Computed values

According to r2SCAN+rVV10, the band of the symmetric P-H stretch of PH2 bonded to Si (one mode per cell) at the reacting site after the step PH3(g) → PH2* + H* (at two neighbouring top atoms (bare Si and bare Si)) on otherwise H-covered Si(111) (1.2 nm² cell) (remark: the product may have lower forms) has a d_avg of the bonds involved in the stretching mode of 1.423 angstrom and a longitudinal Cartesian force constant between the bonded atoms of 19.6 eV/Å².

At the r2SCAN+rVV10 level, the band of the antisymmetric Si-N stretch of NH bonded to two Si (one mode per cell) at the reacting site before the step N-H* + MoCl5 → N-MoCl4* + HCl on β-Si3N4(0001) with surface densities of 6.0 nm⁻² for NH2 and 6.0 nm⁻² for NH (1.5 nm² cell) shows a d_avg of the bonds involved in the stretching mode of 1.709 angstrom and a longitudinal Cartesian force constant between the bonded atoms of 20.4 eV/Å².

According to rev-vdW-DF2, the band of the Hf-N stretch of N bonded to two C and Hf (mixed with the rock of CH3 bonded to N; the 2nd highest in wavenumber of 3 such; one mode per cell) at the reacting site after the step O-H* + Hf(NEtMe)4 → O-Hf(NEtMe)3* + HNEtMe on a-SiO2 (4.1 OH/nm²) (1.5 nm² cell) (remark: one small patch, and a learned potential made the glass; the product may have lower forms) has a d_avg of the bonds involved in the stretching mode of 2.025 angstrom.

According to DFT (PBEsol), the band of the Si-H stretch of SiH bonded to three Ge (mixed with the Si-H stretch of SiH bonded to two Ge and Si; one mode per cell) on H-saturated Si0.5Ge0.5(100)-(2×1) with one H per dimerized surface atom (1.2 nm² cell) (remark: one random arrangement of the alloy) has a d_avg of the bonds involved in the stretching mode of 1.506 angstrom.